Formula & Space group & System & Functional & Remark & Result \\
\hline
SiBrI* → SiI* + Br* step on ZrSi$_{2}$(021) with Si termination and axes c < a < b & - & - & harmonic transition-state theory on r2SCAN+rVV10//rev-vdW-DF2 & the same calculation in rev-vdW-DF2 missed its lab check on barriers & log10 of the forward rate constant in s⁻¹ (200 °C) 9.5; log10 of the forward rate constant in s⁻¹ (300 °C) 10.0; log10 of the forward rate constant in s⁻¹ (400 °C) 10.3; log10 of the backward rate constant in s⁻¹ (300 °C, per site at unit coverages) 1.2 \\
HfSiO$_{4}$ & I4$_{1}$/amd & vanadium at the hafnium position, charge -2, spin 3/2, about C2v symmetry, nucleus: Si with 4 O at 1.60 to 1.64 Å, 3.73 Å from the atom with the most spin, mean of 2 alike & PBEsol on HSE06 geometries & - & net spin on the atom (in its Voronoi cell) 0.007 electrons \\
β-Si3N4 & P63/m & Pd on Si's site, charge +1, spin 1/2, about Cs symmetry, nucleus: Pd with 4 N at 1.83 to 1.98 Å, part of the defect and with the most spin & PBEsol on HSE06 geometries & transition-metal guests' couplings missed their lab check; the orbital term is left out, and may be large & axial ¹⁰⁵Pd hyperfine coupling b (A∥ = a + 2b) 13.4 MHz \\
alpha-MoTe$_{2}$ & - & K$_{i}$ & r2SCAN+rVV10 & - & Bader charge of the K atom (defect charge +1) 0.69 e \\
Fe interstitial in a-Al$_{2}$O$_{3}$ & - & net charge 0, mean of per-cell minimum-energy sites & DD-PBE0 on r2SCAN geometries & not checked against measurements; a learned potential made the glass; an electronic state is unsure; this method may prefer other sites & solution energy (against a free Fe atom) 0.08 eV \\
bare (111)-oriented copper surface & - & O atom (bonded to C, and to 3 Cu of the surface) of intact adsorbed OCH3, coverage 1.14 × 10¹⁴ cm⁻² & r2SCAN ΔSCF on r2SCAN+rVV10 geometries & not checked against measurements & core-level O 1s binding-energy shift (relative to O bonded to 2 H in gaseous H2O, after adding the adsorbate-free surface's work function) -4.14 eV; initial-state part of the O 1s shift (relative to O bonded to 2 H in gaseous H2O, after adding the adsorbate-free surface's work function) 1.14 eV; final-state (screening) part of the O 1s shift (relative to O bonded to 2 H in gaseous H2O, after adding the adsorbate-free surface's work function) -5.28 eV \\
MgO & Fm-3m & Zr on Mg's site, net spin 1 μB at charge +1 and 2 μB at charge 0 & r²SCAN & from an extrapolated curve; such barriers missed their lab check, and real ones can be far lower & classical capture barrier from the configuration-coordinate curves (electron capture at charge +1) 0.07 eV; Marcus capture barrier (electron capture at charge +1) 0.07 eV \\
Zr substituting for Al at the (211) twin boundary in θ-CuAl2 & - & one solute atom per 0.74 nm² & PBEsol & not checked against measurements & Rice-Wang change in the work of separation per solute atom (negative if embrittling) (solute left where the cleavage finds it) 1.12 eV \\
the product complex of the gas-phase abstraction HfF4 + SiCl3 → HfF3 + SiCl3F & - & doublet & ωB97X-D3(BJ) & - & net spin population on the first reactant's atoms 0.04 \\
amorphous InGaZnO4 & - & O atom (neighbours Ga at 1.84 Å (which has 4 O), In at 2.12 Å (5 O), In at 2.16 Å (5 O); 3.27 Å from the defect) at an O vacancy with one H 3.4 Å away (charge -1; as H on metal; the missing O was bonded to 3 In and 1 Ga; the metals nearest to the vacant site are Ga at 1.5 Å, Zn at 1.9 Å, Ga at 2.2 Å, Zn at 3.2 Å and Ga at 3.3 Å) & HSE06 on r2SCAN geometries & such values missed their lab check; a learned potential made the glass; metals trap two of the electrons, and in HSE06 such forms are almost never as stable as charge +1 & quadrupole coupling C_Q of ¹⁷O 5.38 MHz; field-gradient asymmetry η 0.31 \\
Ge & Fd$\bar{3}$m & periodically ordered alloy containing 1 In_Ge per 16 Ge lattice sites, neutral Ge$_{15}$In supercell, space group F$\bar{4}$3m, uniaxial tension along [111], all other stress components relaxed & PBEsol & not checked against measurements; earlier instabilities weren't tested & ideal tensile strength (first peak of the true stress) 11.8 GPa; engineering tensile strain at the peak stress 17.5 %; change in the ideal tensile strength from the pure host's -13.2 % \\
rutile SnO2 & P42/mnm & Hg on Sn's site, in its lowest form at each charge & r²SCAN & the supercell may bias an open shell's anisotropy; not checked against measurements & lowest principal value of the elastic dipole (positive if it expands the crystal) (charge -1, Fermi level at the valence band top) 8.2 eV; middle principal value of the elastic dipole (positive if it expands the crystal) (charge -1, Fermi level at the valence band top) 8.2 eV; highest principal value of the elastic dipole (positive if it expands the crystal) (charge -1, Fermi level at the valence band top) 16.4 eV \\